Computed values

Bi2Se2S (Pnma)
functional: r2SCAN+rVV10 with HSE06 band edges
p-type pinning level above the valence band edge: 0.29 eV
n-type Fermi-level limit below the conduction band edge: 0.02 eV

Ag2SnSe2S (Cmc21)
functional: r2SCAN+rVV10 with HSE06 band edges
p-type pinning level above the valence band edge: -0.06 eV

Ga₄SnO₇ (Pmn2₁)
functional: r2SCAN with HSE06 band edges
p-type pinning level above the valence band edge: 1.37 eV
n-type Fermi-level limit below the conduction band edge: 0.65 eV

AgMg₂InTe₄ (I4̄2m)
functional: r2SCAN+rVV10 with HSE06 band edges
p-type pinning level above the valence band edge: 0.65 eV
n-type Fermi-level limit below the conduction band edge: 0.52 eV